Computed values

We ran CCSD(T)//ωB97X-D3(BJ) on the gas-phase electron-impact dissociative ionization PdH2 + e⁻ → H⁺ + PdH + 2e⁻ (remark: not checked against measurements; a species has a lower, rearranged form) and found that its thermochemical threshold energy at 0 K is 14.68 eV.
We ran ωB97M-V//ωB97X-D3(BJ) on the gas-phase ion-pair formation e⁻ + Mo(vinyl)F5 → Mo(vinyl)F4⁺ + F⁻ + e⁻ (remark: not checked against measurements) and found that its thermochemical threshold energy at 0 K is 8.89 eV.
When the gas-phase dissociative electron attachment e⁻ + IrO2Cl → IrOCl + O⁻ is calculated with B2GP-PLYP-D3(BJ)//ωB97X-D3(BJ) (remark: not checked against measurements), the thermochemical threshold energy at 0 K is 3.68 eV.
When the gas-phase dissociative electron attachment e⁻ + HfCl(OMe)2 → Hf(OMe)2⁻ + Cl is calculated with r2SCAN-D4//ωB97X-D3(BJ) (remark: not checked against measurements), the thermochemical threshold energy at 0 K is 5.13 eV.